Calculations on the Mo-Al compound MoAl5 (P321, trigonal) with r2SCAN yield a density of electronic states g(E) within roughly 0.4 eV on either side of the Fermi level of 0.217 states/eV per atom. Calculations on WHfO4 (P4/nbm) with AM05 (remark: doubtful: a missing or small moment may come from starting with too little spin, or none) yield a density of electronic states g(E) within roughly 0.4 eV on either side of the Fermi level of 0.609 states/eV per atom.